DFT results

According to r2SCAN+rVV10, the etch step (*O)2Si(OH)2 + H2O(g) → (*O)Si(OH)3 + *OH (H2O breaking the Si-O back bond, with a neighbouring group of the surface as the proton's relay; once the site has reacted with 1 H2O) on amorphous SiO2 surface bearing 4.1 OH per square nanometer (Si site with initial Si-O bond lengths of 1.61, 1.63, 1.63 and 1.63 Å, cleavage of the 1.63 Å bond, 1.45 nm² surface cell) (remark: one patch of a glass that a learned potential made; one site of one small amorphous model; the surface is metastable, as it has a lower form) has a Si-O distance at the transition state (a bond that the reaction forms) of 1.77 Å, a O-H distance at the transition state (a bond that the reaction forms, shorter of two) of 1.10 Å, a O-H distance at the transition state (a bond that the reaction forms, longer of two) of 1.16 Å, a O-H distance at the transition state (a bond that the reaction breaks, shorter of two) of 1.32 Å, a O-H distance at the transition state (a bond that the reaction breaks, longer of two) of 1.32 Å and a Si-O distance at the transition state (a bond that the reaction breaks) of 1.85 Å.
According to r2SCAN+rVV10, the etch step (*Si)SiCl3 + H2O(g) → *SiH + SiCl3(OH)(g) (H2O breaking the last Si-Si back bond) on Si(111) with a single hydrogen atom chemisorbed on each first-layer silicon atom (simulation cell of 1.15 nm²) has a Si-O distance at the transition state (a bond that the reaction forms) of 1.76 Å, a Si-H distance at the transition state (a bond that the reaction forms) of 2.03 Å, a O-H distance at the transition state (a bond that the reaction breaks) of 1.07 Å, a Si-Si distance at the transition state (a bond that the reaction breaks) of 3.10 Å and a lower bound on the transition state's imaginary frequency of 445 cm-1.
At the r2SCAN+rVV10 level, the reaction SiMe3(NEt2) → SiMe3* + NEt2* (SiMe3(NEt2) = (diethylamino)trimethylsilane) on amorphous HfO2 with 6.7 OH per nm² (1.19 nm² cell) (remark: one patch of a glass that a learned potential made) shows a Si-O distance at the transition state (a bond that the reaction forms) of 1.76 Å, a N-Hf distance at the transition state (a bond that the reaction forms) of 2.29 Å, a Si-N distance at the transition state (a bond that the reaction breaks) of 2.47 Å and a lower bound on the transition state's imaginary frequency of 108 cm-1.
At the r2SCAN+rVV10 level, the etch step (*Ge)(*GeH)(*Si)SiH + H2O(g) → (*GeH)(*Si)SiH(OH) + *GeH (H2O breaking the Si-Ge back bond) on hydrogen-passivated Si0.5Ge0.5(100)-2×1 surface with a single H bonded to every dimer atom (central Si, starting bonds to H/Si/Ge/Ge = 1.49/2.36/2.40/2.45 Å, dissociation of the 2.40 Å bond, 1.22 nm² per cell) (remark: one random arrangement of the alloy) shows a Si-O distance at the transition state (a bond that the reaction forms) of 1.83 Å, a Ge-H distance at the transition state (a bond that the reaction forms) of 1.98 Å, a O-H distance at the transition state (a bond that the reaction breaks) of 1.08 Å, a Si-Ge distance at the transition state (a bond that the reaction breaks) of 3.12 Å and a lower bound on the transition state's imaginary frequency of 226 cm-1.